First-principles data

perovskite modification of BaSnO<sub>3</sub>, coherently strained (001) film, biaxial ε<sub>∥</sub> = +2%, P4/mmm symmetry by HSE06 on r²SCAN+rVV10 geometries (remark: not checked against measurements) => computed VBM–CBM gap 2.25 eV
the reaction cyclo[CH(O)CH2CH2CHCHCH]* → cyclo[CH(O)CH2CHCHCHCH]* + H* on Rh(111) by rev-vdW-DF2 => C–H distance in the transition state, breaking bond 1.40 Å, magnitude of the TS imaginary frequency with the slab atoms held fixed 528 cm⁻¹, net QTAIM charge on the adsorbate in the transition state -0.49 e, zero-point vibrational energy correction to the forward reaction barrier -0.15 eV
bond-breaking step NH<sub>3</sub>* → NH<sub>2</sub>* + hydrogen adatom on molybdenum (110) with a preadsorbed CO density of 7.1 nm⁻², in-plane cell area 1.12 nm² by harmonic transition-state theory on rev-vdW-DF2 (remark: this method missed its lab check on clean surfaces' barriers; the layer rearranges into a higher form than its reference, and a lower one may exist; any barrier to entering the layer is left out) => base-10 logarithm of the reaction probability per incident gas molecule at 300 °C, if not blocked by the layer -0.1
ALD surface step IrF<sub>6</sub>* + Si* → IrF<sub>5</sub>* + SiF* on Ir(111) with 7.8 nm⁻² of preadsorbed Si, in-plane cell area 1.03 nm² by RPBE//rev-vdW-DF2 (remark: only an estimate, as no saddle converged; it binds differently on the clean surface; the top lies below the separated reactants or products) => change in apparent activation energy relative to the clean surface, both measured from the gas phase -3.15 eV
CH<sub>2</sub>CH* → CH<sub>2</sub>* + CH* on Si-terminated CoSi<sub>2</sub>(111) by r²SCAN+rVV10//rev-vdW-DF2 (remark: the same calculation in rev-vdW-DF2 missed its lab check) => activation barrier relative to the adsorbed reactant 1.73 eV
low-density a-InGaZnO<sub>4</sub> model with ρ = 5.24 g·cm⁻³, In atom (bonded to 6 O; 3.08 Å from the defect) at interstitial H (charge -1; as a hydroxyl; nearest metals Ga at 2.4 Å, Zn at 2.5 Å, Zn at 2.5 Å, In at 2.6 Å and In at 3.1 Å) by LAK on r²SCAN geometries (remark: such values missed their lab check, which had only other elements; a learned potential made the glass; metals trap two of the electrons, and in HSE06 such forms are almost never as stable as charge +1; includes a lasting rearrangement of the glass) => quadrupole coupling constant C_Q of ¹¹⁵In -182 MHz
surface-fluorinated (-111)-oriented monoclinic HfO<sub>2</sub> (fluorine areal density 18.3 nm⁻²), In atom (in C2H6In; bonded to 2 C, and to 2 F of the surface) of reacted InMe3 (split into C2H6In (on F) and CH3 (on Hf)), adsorption density 0.76 nm⁻² by HSE06 ΔSCF on r²SCAN+rVV10 geometries (remark: its lab check passed, but had no case like this; the surface is metastable, as it has a lower form; its calibration, in a metal, may not carry over; other products may be lower) => BE(In 3d5/2) relative to E<sub>vac</sub> of the surface prior to adsorption (single-line experimental calibration) 452.20 eV
oxygen-deficient antipolar Pbca HfO<sub>2</sub> with cation fractions of 12.5% Y and 6.25% Si compensated by vacancies at 3.12% of the oxygen positions, unstressed, disorder represented by a single Hf<sub>26</sub>Y<sub>4</sub>Si<sub>2</sub>O<sub>62</sub> quasirandom cell by GGA-PBEsol (remark: not checked against measurements; the polar phase is strongly distorted) => energy relative to the polar o-phase (Pca2_1) -3.4 meV per formula unit
amorphous 1:3:6 indium-gallium-zinc oxide, Zn atom (neighbours O at 1.88, 1.94 and 2.04 Å; nearest metal Ga at 3.00 Å; 1.89 Å from the defect) with the most spin in its sphere at an O vacancy (charge +1; the missing O was bonded to 4 Zn; nearest metals Zn at 1.9 Å, Zn at 2.0 Å, Zn at 2.3 Å, Zn at 2.5 Å and Zn at 2.6 Å) by r²SCAN (remark: not checked against measurements; a learned potential made the glass; it may ionize in a larger cell; the isotropic part lacks core polarization; this form is never the stable one in HSE06) => zinc-67 isotropic hyperfine constant 175 MHz, ⁶⁷Zn hyperfine principal value (smallest in magnitude) 166 MHz, ⁶⁷Zn hyperfine tensor eigenvalue of second-largest magnitude 172 MHz, largest-magnitude ⁶⁷Zn A-tensor principal component 188 MHz
gas-phase reaction W2O2Cl8 → 2 WOCl4 by RPBE//PBE0-D3(BJ) (remark: not checked against measurements) => enthalpy of dissociation at 298 K -33.2 kJ/mol
gas-phase reaction HCl + cyclo[OSiH2OSiH2OSiH2OSiH2] → HOSiH2OSiH2OSiH2OSiH2Cl, second reactant: a molecular model of a siloxane ring of four Si; surface modeled: silica by PBE0-D3(BJ)//ωB97X-D3(BJ) (remark: not checked against measurements) => enthalpy of reaction at 298 K 4.2 kJ/mol
β-Si<sub>3</sub>N<sub>4</sub>, hydrogen-titanium pair (H<sub>i</sub>–Ti<sub>Si</sub>), charge 0, spin 1/2, about Cs symmetry, nucleus: Si with 4 N at 1.67 to 1.74 Å, 3.2 Å from the atom with the most spin by DD-PBE0 on HSE06 geometries => net spin within the atom's Voronoi cell 0.007 electrons
BP (F-43m), Frank partial of vacancy type, Burgers vector 1/3⟨111⟩, line along ⟨110⟩, fault plane (111), core structure: 5/7 ring, with every atom fourfold, dipole array with cores 13 Å apart by dielectric-dependent r²SCAN hybrid on r²SCAN geometries (remark: the same calculation in HSE06 missed its lab check; the cell has little or no gap, so it may not be converged; an electronic state is unsure) => energy of the highest occupied state above the bulk valence band maximum, taken over both cores, for a bulk band gap of 2.0 eV 0.46 eV, E<sub>LUMO</sub> − E<sub>VBM</sub>(bulk), lowest over both cores (bulk E<sub>g</sub> = 2.0 eV) 0.97 eV
the reaction CH3CHCH3* → CH3CCH3* + H* on W(110) by harmonic transition-state theory on optB88-vdW//rev-vdW-DF2 (remark: the same calculation in rev-vdW-DF2 missed its lab check on barriers) => log10 k<sub>fwd</sub> (s⁻¹) at 200 °C 8.5, log10 k<sub>fwd</sub> (s⁻¹) at 300 °C 9.3, log10 k<sub>fwd</sub> (s⁻¹) at 400 °C 9.8, log10 of the reverse rate coefficient in s⁻¹ per surface site at 300 °C, for unit coverages of the reacting species 5.8
Co + La system (two neutral atoms in free space), lowest-energy spin-unrestricted solution found by scalar-relativistic ωB97M-V (remark: unlike r2SCAN's) => number of excess majority-spin electrons at a distance of 0.6 Å 2
Si0.5Ge0.5(100)-(2×1), with one H on each dimer atom, etch step (*Ge)(*GeH)(*Si)SiF + HF(g) → (*Ge)(*Si)SiF2 + *GeH2 (HF breaking the Si-Ge dimer bond), at a site where one Si atom starts bonded to F at 1.61, Si at 2.36, Ge at 2.39, Ge at 2.45 Å, 1.22 nm² cell by r²SCAN+rVV10 (remark: one random arrangement of the alloy) => length of the newly formed Si-F bond in the product 1.60 Å, length of the newly formed Ge-H bond in the product 1.52 Å